Computed values

DFT-r2SCAN run on Ag4Au5 (I4/mmm) finished: average interband dielectric loss factor ε″ over the 800–2500 nm band = 15
r²SCAN+rVV10 run on La6PdSe5 (C2/m) finished: electronic DOS at the Fermi energy = 0.46 per eV per atom
r²SCAN+U run on Cs2NpO2Cl4 (C2/m) finished: absolute local spin moment on Np including SOC = 0.75 μB, total ms (with SOC) = 0.92 μB per formula unit
DFT-r2SCAN run on Y5Pt2Au (I4/mcm) finished: yttrium 4d density of states at the Fermi energy per eV per yttrium atom = 1.02, platinum 5d density of states at the Fermi energy per eV per platinum atom = 0.13, gold 5d density of states at the Fermi energy per eV per gold atom = 0.089
r²SCAN+rVV10 run on Tl2TiI4Cl2 (C2/m) finished: electron effective mass m* (in-plane) = 1.3 mₑ, m*_DOS (electrons) = 1.5 mₑ, effective density of states in the conduction band at room temperature = 4.8e+19 cm⁻³, energy of the next conduction band above the lowest one = 0.28 eV, mh = 0.98 mₑ, in-plane hole effective mass m*h,∥ = 0.84 mₑ
DFT-r2SCAN run on MgZrCuZn (F-43m) finished: real permittivity ε′ at 633 nm = -1.9, imaginary part of the dielectric constant at a wavelength of 633 nm = 16
DFT-r2SCAN run on MgTiNiPt (F-43m) finished: average volume per atom = 15 Å3/atom
DFT-HSE06 run on KNpVO6 (C2) finished: computed band gap = 3.6 eV
DFT-r2SCAN run on Ti3Ni2Ir (Cmmm) finished: ρλ figure of merit along the worst transport axis = 27.2 ×10⁻¹⁶ Ω m²
DFT-r2SCAN run on RuRh2Pt (R-3m) finished: electronic DOS at the Fermi energy = 0.93 per eV per atom
DFT-HSE06 run on C10H18Cl4CoN2O2 (P-1) finished: computed min. direct gap = 4.58 eV
DFT-r2SCAN run on SrRh5As2 (Immm) finished: average Sr Bader charge = 1.40 e, average Rh Bader charge = -0.28 e, average As Bader charge = -0.01 e
r²SCAN+rVV10 run on C30H30CoN4O10 (P-1) finished: volume magnetization μ0M = 0.051 T
r²SCAN+rVV10 shifted to the HSE06 gap run on KHSe3 (P-1) finished: computed E_onset − Eg = 0.22 eV, photon energy hν at the 10 per micron onset of direct absorption = 2.72 eV, α_direct at λ = 589 nm = 1.1 per μm, theoretical maximum power conversion efficiency of a 0.5 μm thick solar cell from direct absorption = 18.0 %
DFT-r2SCAN run on Sc2ZrIn3 (P4/mmm) finished: net magnetization = 0.0 μ_B/atom
DFT-r2SCAN run on BaCaSi2 (Amm2) finished: average atomic basin volume of barium from Bader analysis = 29.7 Å^3, average atomic basin volume of calcium from Bader analysis = 16.7 Å^3, average atomic basin volume of silicon from Bader analysis = 33.4 Å^3
DFT-r2SCAN run on V6Mn5Ni (Immm) finished: average V Bader charge = 0.67 e, average Mn Bader charge = -0.60 e, average Ni Bader charge = -1.03 e
DFT-r2SCAN run on Sc6P2O (P21/c) finished: closest Sc–O contact distance = 2.23 Å, closest Sc–P contact distance = 2.62 Å
DFT-r2SCAN run on NbMn4Rh (F-43m) finished: average atomic basin volume of niobium from Bader analysis = 15.1 Å^3, average atomic basin volume of manganese from Bader analysis = 12.4 Å^3, average atomic basin volume of rhodium from Bader analysis = 19.2 Å^3
r²SCAN+U+rVV10 run on In4CrCl7 (C2/m) finished: Vzz(Cr) = -3.55 ×10²¹ V/m², Cr quadrupolar asymmetry parameter ηQ = 0.27, Cr quadrupolar coupling magnitude = 12.9 MHz, highest Cr NQR frequency = 6.52 MHz
DFT-r2SCAN run on Sc3Pd2Al3Si (P-62m) finished: electron occupation of the 3p subshell per silicon atom = 3.1, DOS-weighted average of E − EF over occupied Si 3p states = -4.20 eV
DFT-r2SCAN run on YAuSi (Immm) finished: enthalpy of formation = -0.9 eV atom⁻¹
DFT-r2SCAN run on Mg2Pd3Cu2 (C2/m) finished: Vzz(Mg) = 0.56 ×10²¹ V/m², Mg quadrupolar asymmetry parameter ηQ = 0.26, Mg quadrupolar coupling magnitude = 2.70 MHz, highest Mg NQR frequency = 0.799 MHz, Vzz(Cu) = -0.84 ×10²¹ V/m², Cu quadrupolar asymmetry parameter ηQ = 0.40
DFT-r2SCAN run on Y2CuIn3 (P3m1) finished: ρλ figure of merit along the worst transport axis = 122 ×10⁻¹⁶ Ω m²